* interstitial O near SiO<sub>2</sub> on the (0001)/(000-1) faces of 4H-SiC, model 3, 0.7 Å into the amorphous SiO2 from interface 1, the Si face, (0001), of 4H-SiC against SiO2, bonded to 1 C + 1 Si at charge +2, bonded to 2 Si at charge -2: HSE06 (remark: one site in one model; shallow levels aren't counted) thermodynamically stable charge state with E<sub>F</sub> at the 4H-SiC valence band maximum 2 e, stable charge state at the CBM of 4H-SiC 0.00 e